Computed values

At the DFT (PBEsol) level, the U-Ru-Ga compound U2RuGa8 (P4/mmm) (+2.4% axial strain in the [001] direction) (remark: not the ground state) shows a calculated band gap of 0.0 eV.
At the evGW0@PBEsol level, magnesium tin telluride (Mg2SnTe4) (I-42m) shows a calculated band gap of 2.1 eV.
At the r2SCAN meta-GGA level, C12H8Br2AgN4 (P-1) (on the lattice of C12H8Br2CuN4) (remark: doubtful: a missing or small moment may come from starting with too little spin, or none) shows a calculated band gap of 0.0 eV.
At the HSE06 hybrid DFT level, Ag2BeGeS4 (I-4) shows a calculated band gap of 2.8 eV.
At the DFT (PBEsol) level, CaSr2B2Se6 (C2/m) (lattice fixed to that of Ba2CaB2Se6) shows a calculated band gap of 1.3 eV.
At the r²SCANh level, cesium rubidium palladium selenide (CsRbPdSe2) (Imm2) shows a calculated band gap of 1.7 eV.
At the HSE06 hybrid DFT level, hafnium iridium germanide (HfIr6Ge6) (P6/mmm) shows a calculated band gap of 0.0 eV.
According to PBE0, TiSi3O8 (P2/m) (ε_biax = +1% in the (001) plane) has a calculated band gap of 3.6 eV.
At the HSE06 hybrid DFT level, the Cu-Ag-Al compound Cu4AgAl (C2/m) shows a calculated band gap of 0.0 eV.
At the r2SCAN meta-GGA level, KTlInF7 (Amm2) shows a calculated band gap of 3.3 eV.
According to HSE06 hybrid DFT, the Pt-Ni-Al compound Pt2NiAl3 (R3m) has a calculated band gap of 0.0 eV.
According to DFT-LDA, Cs2RbAgF6 (Fm-3m) has a calculated band gap of 0.0 eV.
According to DFT-LDA, Ir2AgZn5 (I4/mmm) (+1% uniaxial strain along [100]) has a calculated band gap of 0.0 eV.
At the B1WC level, zirconium tin telluride (ZrSnTe4) (Cmc21) (+2.25% axial strain in the [010] direction) shows a calculated band gap of 0.9 eV.
According to rMS-RPBEl, hafnium titanium phosphide (HfTiP) (P-62m) (-0.5% axial strain in the [11-20] direction) has a calculated band gap of 0.0 eV.
According to DFT-LDA, the Ti-Nb-Pt compound TiNb4Pt3 (Cmmm) has a calculated band gap of 0.0 eV.